DFT results

Calculations on a vanadium interstitial defect in zinc-blende Si0.5Ge0.5 (an ordered alloy, charge 0, spin 1/2, about C3v symmetry, nucleus: V with 4 Si at 2.42 to 2.53 Å and 6 Ge at 2.78 to 2.85 Å, part of the defect and with the most spin) with DD-PBE0 on HSE06 geometries (remark: not checked against measurements; the ground state is unsure) yield a ⁵¹V quadrupolar coupling constant of -1.66 MHz.